First-principles data

| crystal | symmetry | system | theory | result |
|---|---|---|---|---|
| Ga3PO7 | R3m | - | PBEsol | calculated direct band gap 3.396 eV |
| Mo3SnS7Te | P3m1 | +4.5% [1-100]/[0001] shear strain | r²SCAN+D3(BJ) | mean nearest-neighbour (NN) spacing 2.455 Å; smallest first-neighbour distance of sulfur 2.414 Å; maximum distance from S to its first-shell neighbors 2.658 Å |